r2SCAN+rVV10 gives SiMe3(NMe2) adsorbed on GaN(10-10), with one OH on each top Ga and one H on each top N (coverage 1.01 per nm², intact) a closest H···N hydrogen-bonding contact, surface O-H as donor of 1.83 Å, a largest change in silicon-nitrogen bond length on adsorption of 0.024 Å, a largest change in carbon-nitrogen bond length on adsorption of 0.015 Å and a largest change in silicon-carbon bond length on adsorption of -0.012 Å.